Calculated properties

[r²SCAN, of the electrons alone, at long wavelengths] KWO2N in P4mm: RI = 2.090, optical birefringence = 0.284
[r²SCAN] Li2Mg2In in R3m: crystallographic density D_x = 2.99 g cm⁻³, energy above the convex hull of competing phases = 26 meV/atom, E_coh = 2.00 eV per atom, DOS at E_F = 0.24 per eV per atom
[r²SCAN] BaNb2O6 (barium metaniobate) in P4: minimum principal converse piezoelectric coefficient d with the field along the polar axis = -9.1 pC/N, highest piezoelectric coupling k² for thickness-shear vibration = 11.5 %, largest thin-film transverse piezoelectric coefficient e31,f = 2.88 C/m², maximum energy harvesting figure of merit e31,f²/ε = 21.4 GPa
[r²SCAN] Zr4Te3S in P-6m2: total magnetic moment per atom = 0.0 μB/atom
[phonons alone in r²SCAN, at 300 K] Zr2SnN in P6_3/mmc: electron MFP at 300 K = 6.4 nm
[PBEsol, for the best-conducting or the mean polarisation] Ni2In-type magnesium germanide, wavelength: 633, thickness: 10: lowest plasmon resonance energy (max-conductivity or avg. polarization) = 13.59 eV
[r²SCAN] K2Bi2Ta2WO12 in Ama2: crystallographic density D_x = 8.05 g cm⁻³, energy above the convex hull of competing phases = 18 meV/atom, E_coh = 5.75 eV per atom
[r²SCAN] hexagonal delafossite copper scandium oxide: crystallographic density D_x = 4.59 g cm⁻³, energy above the convex hull of competing phases = 9 meV/atom, E_coh = 5.99 eV per atom